First-principles data

Task: estimate the rSCAN result for a nanosheet of PtPBr (No. 156) (1 layer) (remark: doubtful).
Answer: ionization energy 5.85 eV

Task: estimate the LAK result for the (101) surface plane of TlSe (thallium monoselenide) (No. 140) (10.3 Å film).
Answer: ionization energy 5.20 eV